[r2SCAN] Na2CsAs (R3m, no. 160): ΔEf = -0.49 eV/atom
[r2SCAN] SrCu2O2 (I41/amd), +0.5% biaxial strain in the (001) plane: min. optical phonon freq. at Γ (imag. as negative) = 54.64 1/cm, directionally averaged lattice thermal conductivity κL at 300 K = 2.691 W/m·K, phonon thermal conductivity perpendicular to the c-axis at 300 K = 2.515 W/m·K, c-axis lattice thermal conductivity at 300 K = 3.042 W/m·K, average κL at 300 K (isotopically pure) = 2.706 W/m·K
[HSE06] YLaCu (Cmcm): density of states within about 0.2 eV of the Fermi energy = 1.104 states/eV per atom
[PBEsol] PtIrSi2 (Pmc21, no. 26): density of states within about 0.2 eV of the Fermi energy = 0.143 states/eV per atom, isotropic shear modulus μ (Hill approximation) = 102.3 GPa, Young's modulus (Voigt–Reuss–Hill average) = 265.5 GPa, polycrystalline Poisson's ratio ν (Hill average) = 0.297, polycrystalline longitudinal sound velocity = 5.282 km s⁻¹, polycrystalline shear wave velocity = 2.837 km s⁻¹
[PBEsol] ZrHfCO (P4/mmm, no. 123), fixed HfZrCN cell: density of states within about 0.2 eV of the Fermi energy = 0.351 states/eV per atom, Fermi velocity averaged over the Fermi surface = 7.610 10⁵ m/s
[PET-OMat-S+D3(BJ) (machine-learned potential)] Mg5SrAs4 (P-3m1, no. 164): bulk elastic modulus = 55 GPa
[PBEsol] Zr2VB4 (Immm): volume per atom = 10.8 Å^3/atom
[r²SCAN0] La2Na2Se3S (Cm, no. 8): calculated band gap = 3.93 eV
[PBEsol] SnGe5 (Imm2, no. 44), biaxial ε∥ = +1.5%, (010) plane: volume per atom = 25.2 Å^3/atom
[PBEsol] GaIn3S3Se3 (R3, no. 146): isotropic shear modulus μ (Hill approximation) = 20.22 GPa, Young's modulus (Voigt–Reuss–Hill average) = 55.55 GPa, c11 = 113.3 GPa, c12 = 70.44 GPa, c13 = 47.64 GPa, c33 = 104.9 GPa
[r2SCAN] MgGePN (I212121): hole effective mass (harmonic mean over directions) = 0.454 m_e, isotropic shear modulus μ (Hill approximation) = 49.91 GPa, Young's modulus (Voigt–Reuss–Hill average) = 127.4 GPa, Γ-point frequency of the computational cell's topmost phonon branch = 598.5 1/cm, energy of mixing ΔE_mix (reference states: MgGeP2 and MgGeN2, both in space group I-42d) = 210.5 meV atom⁻¹, polycrystalline Poisson's ratio ν (Hill average) = 0.276
[PET-OMat-S (machine-learned potential)] Cr7Ta (I4/mmm, no. 139): isotropic shear modulus μ (Hill approximation) = 97.69 GPa, Young's modulus (Voigt–Reuss–Hill average) = 254.1 GPa, c11 = 333.7 GPa, c12 = 180.3 GPa, c13 = 125.7 GPa, c33 = 382.2 GPa
[PBEsol] Sn4CdZn3Ba4 (Imm2, no. 44): polycrystalline shear wave velocity = 2.072 km s⁻¹, Debye temperature from elastic constants = 217.3 K
[HSE06] HgMgO2 (Pmmn, no. 59): calculated Eg (direct) = 0.932 eV
[r²SCAN+rVV10] cubic perovskite SrFeO3 (Pm-3m), -1.5% biaxial strain in the (110) plane: density of states within about 0.2 eV of the Fermi energy = 0.179 states/eV per atom, spin polarization ratio near the Fermi energy = 0.33 %, maximum local spin moment = 3.253 μ_B [observed: unstrained SrFeO3 (cubic perovskite, Pm-3m): ordered moment = 2.7 μB (for Fe, 77 K, stoichiometric, helical order)]
[r2SCAN] Bi4AlIn3 (P-4m2, no. 115), fixed In3AlSb4 cell: mean nearest-neighbour distance = 2.780 Å, mean distance d_avg of the 4 nearest atoms from the Bi site = 2.797 Å